{"compound": "gaseous InMe2(dmp)", "system": "name: (3-dimethylaminopropyl)dimethylindium (DADI)", "method": "ωB97M-V//ωB97X-D3(BJ)", "remark": "not checked against measurements", "ionization energy without geometry relaxation [eV]": 8.07, "IE_ad [eV]": 7.05}
{"compound": "the aqueous cleavage of the Ge-H bond of GeH(SiH3)F-H (a cluster model of SiGe) by F⁻", "system": "3 further explicit waters, etchant at 1 mol/L, associative path", "method": "r²SCAN-D4/SMD//B3LYP-D4", "remark": "this method missed its lab check; ωB97M-V's barriers for Ge and SiGe are far above those from measured etch rates", "Gibbs free energy barrier at 25 °C (largest rise from the reactants or any preceding minimum) [kJ/mol]": 119.2, "log10 k (Eyring, per bond, k in s⁻¹, 25 °C, 1 M etchant)": -8.1}